Simulation summary

[MACE-MPA-0 (machine-learned potential)] tetragonal ZrTa2Si2 [P4/mbm] (remark: without LO-TO splitting): highest optical phonon frequency at Γ = 368 cm^-1
[GGA-PBEsol] monoclinic Zr4BTe4 [C2/m] (remark: without LO-TO splitting): highest optical phonon frequency at Γ = 560 cm^-1
[GGA-PBEsol] RbGeF2Cl [P21/m] (remark: without LO-TO splitting): highest optical phonon frequency at Γ = 532 cm^-1
[SevenNet-0 (machine-learned potential)] tetragonal Zr5VRu4 [P4/mmm] (remark: not the ground state; without LO-TO splitting): highest optical phonon frequency at Γ = 210 cm^-1
[PET-MAD-S 1.6 (machine-learned potential)] rhombohedral Ba2Pd6GaAs [R-3m] (remark: without LO-TO splitting): highest optical phonon frequency at Γ = 279 cm^-1
[SevenNet-l3i5 (machine-learned potential)] monoclinic Sr2CaZn9 [C2/m] (remark: without LO-TO splitting): highest optical phonon frequency at Γ = 170 cm^-1
[PET-OMat-S (machine-learned potential)] orthorhombic Pb4SnS4Se [Imm2] (remark: without LO-TO splitting): highest optical phonon frequency at Γ = 216 cm^-1
[GGA-PBEsol] InGa2Te4 [I-42m] (remark: without LO-TO splitting): highest optical phonon frequency at Γ = 182 cm^-1